Simulation summary

Compound & Case & Theory & Remark & Minimum Cl-Zr distance between adsorbate Cl and surface Zr [Å] & Minimum Si-O distance between adsorbate Si and surface O [Å] & min. d(H···Cl), H-bond with surface O-H as the donor [Å] & Largest Δr(Si–Cl) upon adsorption [Å] & Largest Δr(Si–C) upon adsorption [Å] \\
\hline
Si(nPr)Cl3 adsorbed on hydroxylated monoclinic ZrO2(-111), with 4.5 bridging OH per nm² & coverage 0.75 per nm², intact & r²SCAN+rVV10 & partly dissociated, with a bond stretched by over 18%; at best metastable, as a reacted form is lower in r2SCAN+rVV10; a bond of the surface opens & 2.67 & 1.75 & 2.00 & 0.538 & 0.062 \\